Calculated properties

crystal & system & method & remark & ΔE$_{r}$ (each adsorbed species calculated separately) [eV] \\
\hline
the reaction Ru(CH2CHCHCH2)(PhEt)* → Ru(CH2CHCCH2)(PhEt)* + H* on Ru(10-15) & PhEt: ethylbenzene & RPBE//rev-vdW-DF2 & this method puts whole depositions too far uphill & -1.02 \\
SiHCl$_{2}$* → SiCl$_{2}$* + H* on Mo(110) & - & rev-vdW-DF2 & not checked against measurements & -0.23 \\